Simulation summary

crystal  space group  system  functional  result
Hf₂SSe₃  P1, #1  on the lattice of Pt2SSe3  rev-vdW-DF2  ⟨dNN⟩ 2.548 angstrom; Hf-site bond length averaged over the 6 nearest neighbours 2.578 angstrom
Ni₇Pd  P2/m, #10  +3% biaxial strain in the (001) plane, other dimensions held  DFT-PBEsol  ⟨dNN⟩ 2.479 angstrom; distance from palladium to the closest atom in its first coordination shell 2.569 angstrom; longest Pd bond length in the first coordination shell 2.592 angstrom
CuInW2O8  C2/c  +4.5% shear strain between [001] and [010]  DFT-PBEsol  ⟨dNN⟩ 1.898 angstrom; distance from oxygen to the closest atom in its first coordination shell 1.814 angstrom; longest O bond length in the first coordination shell 2.270 angstrom
NiW  P4/mmm, #123  -3.6% biaxial strain in the (001) plane, other dimensions held  DFT-PBEsol  ⟨dNN⟩ 2.556 angstrom; distance from tungsten to the closest atom in its first coordination shell 2.556 angstrom; longest W bond length in the first coordination shell 2.582 angstrom
MgGeO2  P4mm  on the lattice of MgSnO2  rev-vdW-DF2  ⟨dNN⟩ 2.026 angstrom; Ge-site bond length averaged over the 4 nearest neighbours 2.155 angstrom
Sc2Ge2Te5  P-3m1  +6.75% shear strain between [1-100] and [0001]  rev-vdW-DF2  ⟨dNN⟩ 2.907 angstrom; distance from scandium to the closest atom in its first coordination shell 2.838 angstrom; longest Sc bond length in the first coordination shell 3.079 angstrom
SrVO2Se  P4/mmm  on the lattice of SrNbO2Se  DFT (LDA)  ⟨dNN⟩ 2.296 angstrom; V-site bond length averaged over the 4 nearest neighbours 2.022 angstrom
CdO₂Sn  P4mm, #99  on the lattice of MgSnO2  r2SCAN+D3(BJ)  ⟨dNN⟩ 2.170 angstrom; Cd-site bond length averaged over the 4 nearest neighbours 2.232 angstrom
MoN₂Nb  P6̄m2, #187  +4.5% shear strain between [0001] and [1-100]  DFT-r2SCAN  ⟨dNN⟩ 2.159 angstrom; distance from niobium to the closest atom in its first coordination shell 2.175 angstrom; longest Nb bond length in the first coordination shell 2.276 angstrom
BCd₃N₃  P4/mmm, #123  on the lattice of Mn3BN3  DFT-PBEsol  ⟨dNN⟩ 1.728 angstrom; mean distance between the Cd site and its first-shell neighbors 2.073 angstrom
Cr2SSe  P4mm  on the lattice of Fe2SSe  rev-vdW-DF2  ⟨dNN⟩ 2.326 angstrom; Cr-site bond length averaged over the 8 nearest neighbours 2.457 angstrom
GeSiTaTi  Pmmm, #47  +2% biaxial strain in the (001) plane, other dimensions held  DFT-r2SCAN  ⟨dNN⟩ 2.614 angstrom; distance from tantalum to the closest atom in its first coordination shell 2.652 angstrom; longest Ta bond length in the first coordination shell 3.004 angstrom
CrH₂Sc  Pmmm, #47  +2% uniaxial strain along [001], other dimensions held  DFT-PBEsol  ⟨dNN⟩ 1.823 angstrom; distance from hydrogen to the closest atom in its first coordination shell 1.765 angstrom; longest H bond length in the first coordination shell 1.996 angstrom
MgTe₄Zn₃  Amm2, #38  +1.5% biaxial strain in the (001) plane, other dimensions held  DFT-r2SCAN  ⟨dNN⟩ 2.692 angstrom; distance from zinc to the closest atom in its first coordination shell 2.666 angstrom; longest Zn bond length in the first coordination shell 2.714 angstrom
N₅Nb₂Ti₂Zr  R3m, #160  +3% shear strain between [0001] and [1-100]  DFT-PBE  ⟨dNN⟩ 2.150 angstrom; distance from titanium to the closest atom in its first coordination shell 2.112 angstrom; longest Ti bond length in the first coordination shell 2.180 angstrom
GeS₂Se₂Sn  -  nanosheet, +2.4% uniaxial strain along a shortest lattice vector, other dimensions held  DFT-r2SCAN  ⟨dNN⟩ 2.503 angstrom; geometric thickness (center to center of the outermost atoms) 3.083 angstrom; distance from sulfur to the closest atom in its first coordination shell 2.401 angstrom; longest S bond length in the first coordination shell 2.593 angstrom